formula & case & method & result \\
\hline
2nd TS for Ti-O cleavage with HF$_2$⁻(aq) as the etching species and the Ti(OH)$_3$-OTi(OH)$_3$ cluster standing in for TiO$_2$ & 3 further explicit waters, etchant at 1 mol/L, a path on which the metal first binds the new group; at this point: Ti-F forms & ωB97M-V/SMD//B3LYP-D4 & Ti-O Wiberg bond order (bond to the leaving group) 0.59; intrinsic atomic orbital charge on the central Ti 1.40 e; Ti-F Wiberg bond order (forming bond) 0.15 \\
first transition state for H$_2$O$_2$ with an intact O-O bond cleaving the Ti-O linkage of Ti(OH)$_3$-OTi(OH)$_3$, a TiO$_2$ cluster model, in aqueous solution & 3 further explicit waters, etchant at 1 mol/L, a path on which the metal first binds the new group; at this point: Ti-O forms & ωB97M-V/SMD//B3LYP-D4 & Ti-O Wiberg bond order (bond to the leaving group) 1.19 \\